Computed values

Crystal	Symmetry	System	Method	Remark	Result
Rh	Fm-3m	freestanding 0.66-nm-thick (111)-oriented thin film, 3 atomic layers, with 8 Cl atoms/nm² adsorbed in an ordered layer on the top face, 300 K, current along [1-21]	PBEsol on rescaled r²SCAN geometries	not checked against measurements; the adsorbed atoms are so close that they probably repel and overlap	ballistic conductance per unit width 14.0 G₀/nm; ballistic Landauer conductance per cross-sectional area G/A 1.65 ×10¹⁵ S/m²; Sharvin conductance per unit area relative to the bulk value 0.713; σ/σ_bulk (same constant τ) 0.476; fraction of the adsorbate-free film's ballistic conductance along the same lattice direction 0.803
NiSi	Pnma	freestanding 1.28-nm-thick (100)-oriented thin film, 20 atomic layers, both faces Si-terminated and cut 0.87 Å above the next Ni layer, 300 K, current along [010]	DFT (r2SCAN)	not checked against measurements	ballistic conductance per unit width 8.52 G₀/nm; ballistic Landauer conductance per cross-sectional area G/A 0.516 ×10¹⁵ S/m²; Sharvin conductance per unit area relative to the bulk value 0.911; σ/σ_bulk (same constant τ) 0.595